Calculated properties

PtF6* → PtF5* + F* on Si-terminated PtSi(011) (b < a < c) with 5.7 Cl nm⁻² preadsorbed, periodic surface cell of 1.58 square nanometres
functional: optB88-vdW//rev-vdW-DF2
remark: the same calculation in rev-vdW-DF2 missed its lab check on clean surfaces' barriers; the surface itself rearranges; the layer rearranges into a higher form than its reference, and a lower one may exist; any barrier to entering the layer is left out; no saddle, as the path falls straight to the products; further bonds break past the saddle
barrier along the proposed path, relative to the gas-phase reactant: -4.58 eV

adsorbed N2 on Ru(0001) bearing 1.3 preadsorbed 2,3-dimethylbutadiene (dmbd) molecules per nm², 1.59 nm² cell, dmbd: 2,3-dimethylbutadiene
functional: RPBE//rev-vdW-DF2
remark: the same calculation in rev-vdW-DF2 missed its lab check on clean surfaces; the clean surface's cell may differ in width
ΔE_ads relative to the clean surface (positive = weaker adsorption): 0.04 eV

AsGa, (V_As + H_i) complex, net moment 0 μB in the 0 state and 1 μB in the -1 state, metastable atomic configuration in the 0 and -1 states
functional: r2SCAN
remark: one charge is never the lowest (negative U); this method missed its lab check
E(-/0) - E_VBM: 0.94 eV
E_CBM - E(-/0): 0.02 eV

rearranged form of amorphous Al2O3 with F, one impact of a neutral 35 eV Ar atom, incident along the normal, on a line that passes 1.32 Å from F 0.7 Å above the top and 1.45 Å from Al 0.5 Å below the top, slab at 0 K
functional: PBEsol on r²SCAN geometries
remark: not checked against measurements; one trajectory, not a mean; a learned potential made the glass
total-energy difference, final state (relaxed slab, departed species at rest) minus initial state (undisturbed slab, free projectile): 0.56 eV

amorphous In-Ga oxide (In:Ga = 1:5), O atom (neighbours Ga at 1.81 Å (which has 4 O), Ga at 1.84 Å (4 O), Ga at 2.04 Å (3 O); 2.94 Å from the defect) at an O vacancy (charge 0; the missing O was bonded to 4 Ga; nearest metals Ga at 1.5 Å, Ga at 2.0 Å, Ga at 2.3 Å, Ga at 2.4 Å and Ga at 3.3 Å), 1 eV broadening, energy scale calibrated to ZnO's measured peak
functional: r²SCAN with a full core hole
remark: such values missed their lab check; a learned potential made the glass
O K-edge absorption threshold (taken at a cross-section of 0.25 Mb): 532.21 eV
O K-edge XAS intensity-weighted average energy (IWAE, 528–548 eV): 538.70 eV
energy position of peak 1 of 3 in the O K-edge X-ray absorption near-edge structure: 535.4 eV
energy position of oxygen K-edge XANES peak 2 of 3: 538.8 eV
energy of the 3rd of 3 absorption maxima at the oxygen K edge: 546.4 eV

m-O2Zr, As_O center, 3-fold Zr-coordinated O site, mean distance 2.09 Å, total magnetic moment 0 μB for q = +5 and 1 μB for q = +4, metastable configuration for q = +4
functional: DD-r²SCAN
remark: it has rearranged away from the named sites; one charge is never the lowest (negative U); such values missed their lab check
free-to-bound emission linewidth at 0 K (electron capture in charge state +5): 0.48 eV

H2(ads) → 2 H(ads) on Al/Rh-terminated RhAl(110), H precoverage 13.8 nm⁻², periodic surface cell of 1.01 square nanometres
functional: rev-vdW-DF2
remark: this method missed its lab check on clean surfaces' barriers; getting through the layer probably has a higher barrier; it binds differently on the clean surface
change in transition-state energy from the clean surface, with both energies relative to the gas: 0.60 eV

zircon-type O4SiZr, (P_Si + V_Si) complex, charge 0, spin 1/2, about Cs symmetry, nucleus: Si with 4 O at 1.62 to 1.64 Å, 3.38 Å from the atom with the most spin
functional: DD-PBE0 on HSE06 geometries
remark: the isotropic part lacks core polarization
isotropic hyperfine interaction with the ²⁹Si nucleus: 0.24 MHz
b(²⁹Si) (A∥ = a + 2b): -0.38 MHz

nitrided SiO2/4H-SiC (polar faces), O atom (bonded to 2 Si at 1.65 Å with an angle of 134°; 1.5 Å from the defect's centre; 0.9 Å into the amorphous SiO2 from the interface at the Si face (0001) of 4H-SiC) at an O vacancy with added H (charge 0; spin moment 1 μB; 1.6 Å into the amorphous SiO2 from the interface at the Si face (0001) of 4H-SiC) in a stack
functional: r²SCAN ΔSCF on HSE06 geometries
remark: atoms' shifts narrowly missed their lab check; one small model of the interface; the mean of any spin-split line; a lower structure may be missing
ΔBE (O 1s, same atom, with defect minus without): -0.08 eV

GaN, (Be_Ga + P_N) complex, charge -1, atom: P with 1 Be at 2.08 Å and 3 Ga at 2.20 to 2.21 Å, part of the defect
functional: r2SCAN
net Bader charge on P in the ground state: -1.21 e

the reaction Hf(NH2)Cp2* → HfCp2* + NH2* on Hf/N-terminated HfN(100)
functional: harmonic transition-state theory on optB88-vdW//rev-vdW-DF2
remark: the same calculation in rev-vdW-DF2 missed its lab check on barriers
decadic logarithm of the forward rate coefficient in s⁻¹ at 200 °C: -0.2
decadic logarithm of the forward rate coefficient in s⁻¹ at 300 °C: 2.1
decadic logarithm of the forward rate coefficient in s⁻¹ at 400 °C: 3.7
lg(k_rev/s⁻¹) at 300 °C, site-normalised, unit coverages: 7.8

GaP, migration of the palladium interstitial, path: the lowest for long-range travel, charge 0
functional: r2SCAN
remark: not checked against measurements
diffusion barrier at -1.5% volume change under isotropic (hydrostatic) strain: 0.419 eV
diffusion barrier at +1.5% volume change under isotropic (hydrostatic) strain: 0.371 eV
migration energy at -2% biaxial strain in the (001) plane for the most favorable orientation: 0.418 eV
migration energy at +2% biaxial strain in the (001) plane for the most favorable orientation: 0.343 eV
migration energy at -1% strain under uniaxial stress along [110], most favorable orientation: 0.388 eV
migration energy at +1% strain under uniaxial stress along [110], most favorable orientation: 0.375 eV

alpha-quartz O2Si (space group P3221), (Ga_Si + N_O) complex, ground-state configuration in each charge state
functional: DD-r²SCAN
remark: depends on the cell's size; not checked against measurements
relaxation volume in charge state +1 with the Fermi level at the valence band maximum: -1.5 Å^3
relaxation volume of the defect with charge +1, electron chemical potential at the CBM: 19.1 Å^3

a-InGaZnO4 (6.9 OH/nm²), band of the W-F stretch of F bonded to W (mixed with the W-O stretch of OH bonded to Ga and W; skeletal bend at W bonded to five F and two O; the 3rd highest in wavenumber of 3 such; one mode per cell) at the reacting site before the step O-WF5* + H2O → O-WF4(OH)* + HF (earlier: WF6 binds at O-H and loses F as HF), slab model with a cell area of 1.2 nm²
functional: r²SCAN+rVV10
remark: one small patch, and a learned potential made the glass
⟨d⟩ of the stretching bonds: 1.920 Å
Cartesian harmonic force constant k coupling the two atoms along their bond: 16.3 eV/Å²
relative contribution of the named vibration to the band: 30 %

zinc-blende ZnS(110) with 1 ML of H2S (one per surface Zn), one-third dissociated into SH and H, gain peak (mostly the antisymmetric C-H stretch of CH3 bonded to Si) in the infrared difference spectrum (after less before, reacting groups only, field normal to the surface, 20 cm-1 line width) of the step S-H* + SiMe3(NMe2) → S-SiMe3* + HNMe2, slab model with a cell area of 1.2 nm²
functional: r²SCAN+rVV10
remark: not checked against measurements; the product may have lower forms
IR intensity gained per cell (single-line equivalent at equal height): 3.1 km/mol

bare bixbyite Y2O3(111), reaction YCl3(py)2* + 3 H* (on O) → Y vacancy holding 3 H + YCl3(py)2(g) (py = pyridine) at a top Y atom (originally bonded to 5 O), 1.94 nm² cell
functional: rev-vdW-DF2//r²SCAN+rVV10
remark: not checked against measurements; a state may be metastable
energy change on desorption of the etch product: 5.29 eV

(110) facet of ZnF2, ligand transfer F* + AlCl(CH3)2 → CH3* + AlFCl(CH3), which hands CH3 to a top Zn atom (originally bonded to 5 F; already with 1 CH3 in place of as many F), in-plane supercell area: 1.65 nm2
functional: ωB97M-V//r²SCAN+rVV10
remark: not checked against measurements; other bonds change too; the ligand ends on another atom
energy of the separated products relative to the separated reactants: 0.04 eV
E_des(product): 1.27 eV

O-site C near the a-HfO2/a-InGa3Zn2O8 interface, depth in a-HfO2 = 0.1 Å, relative to interface 1
functional: HSE06
remark: one site in one model; one charge is only metastable; this method missed its lab check
(-1/-2) charge transition level above the a-InGa3Zn2O8 VBM: 2.89 eV

rutile (O2Ti), Tc_Ti center, total magnetization (μB): 0 for q = +3, 1 for q = +2
functional: r²SCAN + one-dimensional multiphonon theory with HSE06 coupling
remark: depends on the cell's size; the host also self-traps holes; other routes probably dominate; such values missed their lab check badly, and real capture can be far faster
direct non-radiative multiphonon capture cross-section for holes at room temperature, defect initially in charge state +2: 7.1e-20 cm²

one N atom on free-standing monolayer h-BN with a four-atom hole (one N and its three neighbours) whose 6 rim atoms are replaced by O, at the transition state for passing through
functional: rev-vdW-DF2 on r²SCAN+rVV10 geometries
remark: changing places with one of the sheet's atoms may be far easier
net spin moment: 3 Bohr magnetons

amorphous indium gallium oxide with an atomic In:Ga ratio of 1:2, O atom (neighbours Ga at 1.78 Å (which has 4 O), In at 1.97 Å (4 O); 2.92 Å from the defect) at an O vacancy (charge 0; the missing O was bonded to 2 In and 1 Ga; nearest metals In at 1.8 Å, Ga at 1.8 Å, In at 2.5 Å, Ga at 3.6 Å and Ga at 3.6 Å)
functional: r²SCAN with half a core hole
remark: such values missed their lab check; a learned potential made the glass
O K-edge NEXAFS onset shift referenced to the same atom without the defect: -0.34 eV
change in oxygen K-edge X-ray absorption centroid energy from that of the same atom without the defect: 0.06 eV

transition state for diffusion of N into the Si-terminated C49-TiSi2(021) surface, axes a < c < b, 1.2 N atoms/nm², between its most stable site up to 2.37 Å deep and that 2.37 to 4.73 Å deep
functional: rev-vdW-DF2
remark: the real surface would probably be partly covered by its own adatoms
max. host atom displacement: 0.36 Å
elastic strain energy stored in the host lattice: 1.02 eV

NSc (space group Fm-3m), [110] tensile deformation with full transverse and shear relaxation
functional: r2SCAN
remark: past the first instability in r2SCAN
deformation energy ΔE at 37.5% strain in tension: 932.7 meV/atom

HI* dissociation to H* + I* on I-precovered (6.7 nm⁻²) Si-terminated Mo3Si(110), periodic surface cell of 1.35 square nanometres
functional: rev-vdW-DF2
remark: this method missed its lab check on clean surfaces' barriers; any barrier to entering the layer is left out
TS energy vs. gas-phase reactant: 0.16 eV